DFT results

compound & symmetry & system & theory & remark & result \\
\hline
orthorhombic CrMoPt2Ni12 & Cmmm, no. 65 & +1.5% shear deformation between [001] and [010] & MACE-MPA-0 (machine-learned potential) & - & strain energy 0.486 meV per atom; shear stress τ 0.870 GPa \\
K2NiF4-type distrontium stannate & I4/mmm, no. 139 & -1% [110] uniaxial strain & PBEsol & - & strain energy 0.752 meV per atom; axial stress under uniaxial loading (tensile positive) -1.543 GPa \\
Co2SiGe & Cm & +0.8% uniaxial strain along [001] & MACE-MPA-0 (machine-learned potential) & - & strain energy 0.583 meV per atom; axial stress under uniaxial loading (tensile positive) 1.855 GPa \\
orthorhombic Au3Ag4 & Immm, no. 71 & +0.75% [100] uniaxial strain & SevenNet-l3i5 (machine-learned potential) & - & strain energy 0.202 meV per atom; axial stress under uniaxial loading (tensile positive) 0.452 GPa \\
HfFe5 & F-43m & +2% biaxial strain in the (001) plane & PBEsol & - & strain energy 7.975 meV per atom; ⟨σ_∥⟩ (tension positive) 5.275 GPa \\
tetragonal Y4AuZn & P4/mmm, no. 123 & -1.2% biaxial strain parallel to (001) & MACE-MPA-0 (machine-learned potential) & - & strain energy 1.830 meV per atom; ⟨σ_∥⟩ (tension positive) -0.902 GPa \\
tetragonal SnGe2SiSe8 & P-4, no. 81 & +1% biaxial strain in (100), no Poisson relaxation & MACE-MPA-0 (machine-learned potential) & - & strain energy 0.834 meV per atom; ⟨σ_∥⟩ (tension positive) 0.440 GPa \\
tetragonal TiRh & - & -1% biaxial strain parallel to (001) & CHGNet 0.3.0 (machine-learned potential) & - & strain energy 0.498 meV per atom; ⟨σ_∥⟩ (tension positive) -0.629 GPa \\
MnCo3 & P63/mmc & +1% biaxial strain in the (0001) plane & r²SCAN & doubtful & strain energy 2.837 meV per atom; ⟨σ_∥⟩ (tension positive) 4.141 GPa \\
elemental ruthenium (Ru) & - & -1.6% biaxial strain parallel to (0001) & LDA & doubtful & strain energy 16.37 meV per atom \\
beta-lithium orthophosphate & - & -1% [100] uniaxial strain & PBEsol & - & strain energy 0.394 meV per atom; axial stress under uniaxial loading (tensile positive) -1.010 GPa \\
pseudobrookite magnesium dititanate & - & +1.6% biaxial strain parallel to (010) & r²SCAN & - & strain energy 5.185 meV per atom; ⟨σ_∥⟩ (tension positive) 4.755 GPa \\
orthorhombic Cd3CaO4 & Cmmm, no. 65 & +1% biaxial strain in (001), no Poisson relaxation & PBEsol & - & strain energy 2.187 meV per atom; ⟨σ_∥⟩ (tension positive) 2.924 GPa \\
cubic Ca6Cd2N & Fm-3m, no. 225 & +0.5% biaxial strain parallel to (111) & MACE-MPA-0 (machine-learned potential) & - & strain energy 0.278 meV per atom; ⟨σ_∥⟩ (tension positive) 0.307 GPa \\
tetragonal SbGaO2Se & P4mm, no. 99 & -1.5% biaxial strain parallel to (001) & MACE-MPA-0 (machine-learned potential) & - & strain energy 4.543 meV per atom; ⟨σ_∥⟩ (tension positive) -2.872 GPa \\
TiPt8 & I4/mmm & +1% uniaxial strain along [001], other dimensions held & EAM (force field) & - & strain energy 1.459 meV per atom; axial stress under uniaxial loading (tensile positive) 2.962 GPa \\
hexagonal SnMg2F6 & P-62m, no. 189 & uniaxially strained by +1% along [0001], zero transverse strain & PET-OMat-S (machine-learned potential) & - & strain energy 0.432 meV per atom; axial stress under uniaxial loading (tensile positive) 0.970 GPa \\
orthorhombic Cu3AsTe4 & Pmn21, no. 31 & -0.75% biaxial strain parallel to (001) & PET-OMat-S (machine-learned potential) & - & strain energy 0.769 meV per atom; ⟨σ_∥⟩ (tension positive) -0.610 GPa \\
Cd2Zn5Te7 & R3m & +0.5% biaxial strain in the (0001) plane & bond-order (force field) & - & strain energy 0.341 meV per atom; ⟨σ_∥⟩ (tension positive) 0.368 GPa \\
rhombohedral LaY3Hf4O14 & R-3m, no. 166 & -0.5% biaxial strain parallel to (0001) & PBEsol & - & strain energy 0.821 meV per atom; ⟨σ_∥⟩ (tension positive) -1.789 GPa \\
monoclinic Pb3ZrTiSnO9 & Cm, no. 8 & -1.5% biaxial strain in (010), no Poisson relaxation & PET-OMAD-S (machine-learned potential) & - & strain energy 5.127 meV per atom; ⟨σ_∥⟩ (tension positive) -4.248 GPa \\
beta-magnesium molybdate & - & +1.5% [100] uniaxial strain & r²SCAN & - & strain energy 0.941 meV per atom; axial stress under uniaxial loading (tensile positive) 1.673 GPa \\
tetragonal La2InO2 & I4/mmm, no. 139 & -0.8% biaxial strain parallel to (001) & PET-OMAD-S (machine-learned potential) & - & strain energy 1.135 meV per atom; ⟨σ_∥⟩ (tension positive) -0.951 GPa \\
monoclinic HfZrTi2O8 & Cm, no. 8 & -1.6% biaxial strain parallel to (001) & SevenNet-l3i5 (machine-learned potential) & - & strain energy 3.877 meV per atom; ⟨σ_∥⟩ (tension positive) -2.917 GPa \\